Computed values

compound & space group & measured & functional & remark & result \\
\hline
Gd$_{2}$FeSbO$_{7}$ & Imma & - & r2SCAN+U & the magnetic order is undecided & max. atomic moment 6.85 μ_B; μ$_{0M}$ 0.00 T; energy of the lowest non-ferromagnetic order relative to the ferromagnetic state -21 meV per magnetic atom \\
Ni$_{7}$Pd$_{2}$ & Immm & - & r2SCAN & - & max. atomic moment 0.97 μ_B; μ$_{0M}$ 0.68 T; magnitude of the spin polarisation of the Fermi-level density of states 70 %; energy of the lowest non-ferromagnetic order relative to the ferromagnetic state 43 meV per magnetic atom \\
K$_{2}$Ca$_{3}$Co$_{8}$Ge$_{8}$ & I4/mmm & - & r2SCAN+rVV10 & the magnetic order is undecided & max. atomic moment 0.50 μ_B; μ$_{0M}$ 0.00 T; magnitude of the spin polarisation of the Fermi-level density of states 0.00 %; energy of the lowest non-ferromagnetic order relative to the ferromagnetic state -1 meV per magnetic atom \\
NpB$_{2}$ & P6/mmm & saturation moment per atom = 0.1 μB (AlB2 type, approximate, magnetization) & r2SCAN & - & max. atomic moment 2.63 μ_B; μ$_{0M}$ 0.97 T; magnitude of the spin polarisation of the Fermi-level density of states 31 %; energy of the lowest non-ferromagnetic order relative to the ferromagnetic state 12 meV per magnetic atom \\
Ni$_{9}$Pt & P4/m & - & r2SCAN & - & max. atomic moment 0.88 μ_B; μ$_{0M}$ 0.75 T; magnitude of the spin polarisation of the Fermi-level density of states 76 %; energy of the lowest non-ferromagnetic order relative to the ferromagnetic state 71 meV per magnetic atom \\
BaAcMgFeO$_{5}$ & P4mm & - & HSE06 & - & max. atomic moment 3.74 μ_B; μ$_{0M}$ 0.00 T; energy of the lowest non-ferromagnetic order relative to the ferromagnetic state -143 meV per magnetic atom \\
AgPd$_{7}$O$_{12}$ & P2/m & - & r2SCAN & - & max. atomic moment 0.25 μ_B; μ$_{0M}$ 0.00 T; magnitude of the spin polarisation of the Fermi-level density of states 0.00 %; energy of the lowest non-ferromagnetic order relative to the ferromagnetic state -9 meV per magnetic atom \\
LiNiF6 & R-3 & - & r2SCAN+U+rVV10 & - & max. atomic moment 0.14 μ_B; μ$_{0M}$ 0.14 T; magnitude of the spin polarisation of the Fermi-level density of states 100 %; energy of the lowest non-ferromagnetic order relative to the ferromagnetic state 109 meV per magnetic atom \\
CuTiO$_{3}$ & P$\bar{1}$ & - & r2SCAN+U & - & max. atomic moment 0.71 μ_B; μ$_{0M}$ 0.00 T; energy of the lowest non-ferromagnetic order relative to the ferromagnetic state -5 meV per magnetic atom \\
Bi$_{10}$MnTe$_{7}$ & P$\bar{3}$m1 & - & r2SCAN+rVV10 & - & max. atomic moment 4.50 μ_B; μ$_{0M}$ 0.00 T; magnitude of the spin polarisation of the Fermi-level density of states 0.00 %; energy of the lowest non-ferromagnetic order relative to the ferromagnetic state -17 meV per magnetic atom \\
BiCuMo$_{3}$O$_{12}$ & P2$_{1}$/c & - & r2SCAN & - & max. atomic moment 1.08 μ_B; μ$_{0M}$ 0.00 T; energy of the lowest non-ferromagnetic order relative to the ferromagnetic state -2 meV per magnetic atom \\
Ruddlesden-Popper BaLa$_{2}$Fe$_{2}$O$_{7}$ & - & - & r2SCAN+U & - & max. atomic moment 3.88 μ_B; μ$_{0M}$ 0.00 T; energy of the lowest non-ferromagnetic order relative to the ferromagnetic state -269 meV per magnetic atom \\